Computed values

Calculations on gaseous Mo(EtCp) (name: (ethylcyclopentadienyl)molybdenum) with binary-encounter-Bethe (BEB) theory on G0W0 levels//ωB97X-D3(BJ) (remark: not checked against measurements) yield a total cross section for ionization by electron impact at 50 eV of 25.4 Å², a total cross section for ionization by electron impact at 70 eV of 26.1 Å², a total cross section for ionization by electron impact at 100 eV of 24.9 Å², a total cross section for ionization by electron impact at 200 eV of 19.3 Å², a total cross section for ionization by electron impact at 500 eV of 11.2 Å² and a total cross section for ionization by electron impact at 1000 eV of 6.72 Å².